Computed values

According to G0W0@ωB97X-D3(BJ)//ωB97X-D3(BJ), gaseous Si(NsBu2) (name: (di-sec-butylamido)silicon) (remark: not checked against measurements) has a BE of occupied level 7 (levels counted from the highest, degeneracies grouped) of 12.2 eV, a BE of occupied level 8 (levels counted from the highest, degeneracies grouped) of 12.5 eV, a BE of occupied level 9 (levels counted from the highest, degeneracies grouped) of 12.5 eV, a BE of occupied level 10 (levels counted from the highest, degeneracies grouped) of 13.1 eV, a BE of occupied level 11 (levels counted from the highest, degeneracies grouped) of 13.8 eV and a BE of occupied level 12 (levels counted from the highest, degeneracies grouped) of 14.1 eV.
At the G0W0@ωB97X-D3(BJ)//ωB97X-D3(BJ) level, gaseous WO2(OiPr)2 (name: diisopropoxodioxotungsten) (remark: not checked against measurements) shows a BE of occupied level 7 (levels counted from the highest, degeneracies grouped) of 13.3 eV, a BE of occupied level 8 (levels counted from the highest, degeneracies grouped) of 13.4 eV, a BE of occupied level 9 (levels counted from the highest, degeneracies grouped) of 13.8 eV, a BE of occupied level 10 (levels counted from the highest, degeneracies grouped) of 13.9 eV, a BE of occupied level 11 (levels counted from the highest, degeneracies grouped) of 14.2 eV and a BE of occupied level 12 (levels counted from the highest, degeneracies grouped) of 14.3 eV.
At the G0W0@ωB97X-D3(BJ)//ωB97X-D3(BJ) level, gaseous AlO2 (name: aluminium dioxide) (remark: not checked against measurements) shows a BE of occupied level 7 (levels counted from the highest, degeneracies grouped) of 16.0 eV, a BE of occupied level 8 (levels counted from the highest, degeneracies grouped) of 16.2 eV, a BE of occupied level 9 (levels counted from the highest, degeneracies grouped) of 26.8 eV, a BE of occupied level 10 (levels counted from the highest, degeneracies grouped) of 29.9 eV and a BE of occupied level 11 (levels counted from the highest, degeneracies grouped) of 32.0 eV.
At the G0W0@ωB97X-D3(BJ)//ωB97X-D3(BJ) level, gaseous CH2FCF2 (name: 1,1,2-trifluoroethyl radical) (remark: not checked against measurements) shows a BE of occupied level 7 (levels counted from the highest, degeneracies grouped) of 17.3 eV, a BE of occupied level 8 (levels counted from the highest, degeneracies grouped) of 17.7 eV, a BE of occupied level 9 (levels counted from the highest, degeneracies grouped) of 17.8 eV, a BE of occupied level 10 (levels counted from the highest, degeneracies grouped) of 18.3 eV, a BE of occupied level 11 (levels counted from the highest, degeneracies grouped) of 19.1 eV and a BE of occupied level 12 (levels counted from the highest, degeneracies grouped) of 19.3 eV.
At the G0W0@ωB97X-D3(BJ)//ωB97X-D3(BJ) level, gaseous Cr(CO)5(OH2) (name: aquapentacarbonylchromium) (remark: not checked against measurements) shows a BE of occupied level 7 (levels counted from the highest, degeneracies grouped) of 15.4 eV, a BE of occupied level 8 (levels counted from the highest, degeneracies grouped) of 15.7 eV, a BE of occupied level 9 (levels counted from the highest, degeneracies grouped) of 16.2 eV, a BE of occupied level 10 (levels counted from the highest, degeneracies grouped) of 16.7 eV, a BE of occupied level 11 (levels counted from the highest, degeneracies grouped) of 18.0 eV and a BE of occupied level 12 (levels counted from the highest, degeneracies grouped) of 18.6 eV.
At the G0W0@ωB97X-D3(BJ)//ωB97X-D3(BJ) level, gaseous Ti(NMe2)2(OH)2 (name: bis(dimethylamido)dihydroxotitanium) (remark: not checked against measurements) shows a BE of occupied level 7 (levels counted from the highest, degeneracies grouped) of 11.9 eV, a BE of occupied level 8 (levels counted from the highest, degeneracies grouped) of 13.0 eV, a BE of occupied level 9 (levels counted from the highest, degeneracies grouped) of 13.8 eV, a BE of occupied level 10 (levels counted from the highest, degeneracies grouped) of 15.0 eV, a BE of occupied level 11 (levels counted from the highest, degeneracies grouped) of 15.3 eV and a BE of occupied level 12 (levels counted from the highest, degeneracies grouped) of 15.6 eV.
According to G0W0@ωB97X-D3(BJ)//ωB97X-D3(BJ), gaseous Rh(hfac)(C2H4) (name: (ethylene)(hexafluoroacetylacetonato)rhodium) (remark: not checked against measurements) has a BE of occupied level 7 (levels counted from the highest, degeneracies grouped) of 12.0 eV, a BE of occupied level 8 (levels counted from the highest, degeneracies grouped) of 12.5 eV, a BE of occupied level 9 (levels counted from the highest, degeneracies grouped) of 13.3 eV, a BE of occupied level 10 (levels counted from the highest, degeneracies grouped) of 14.3 eV, a BE of occupied level 11 (levels counted from the highest, degeneracies grouped) of 14.9 eV and a BE of occupied level 12 (levels counted from the highest, degeneracies grouped) of 15.1 eV.
At the G0W0@ωB97X-D3(BJ)//ωB97X-D3(BJ) level, gaseous SiMe2(SMe) (name: (methanethiolato)dimethylsilicon) (remark: not checked against measurements) shows a BE of occupied level 7 (levels counted from the highest, degeneracies grouped) of 12.6 eV, a BE of occupied level 8 (levels counted from the highest, degeneracies grouped) of 14.0 eV, a BE of occupied level 9 (levels counted from the highest, degeneracies grouped) of 14.5 eV, a BE of occupied level 10 (levels counted from the highest, degeneracies grouped) of 14.9 eV, a BE of occupied level 11 (levels counted from the highest, degeneracies grouped) of 15.6 eV and a BE of occupied level 12 (levels counted from the highest, degeneracies grouped) of 15.9 eV.